* ordered HgS0.5Te0.5 (#160), (11-20)-oriented surface, 6.6 Å film: DFT (PBE) E_vac − E_VBM 5.18 eV
* NbW2S6 (#8): PBE+D3(BJ) electronic density of states near the Fermi level (within about 0.2 eV) 0.323 states/eV per atom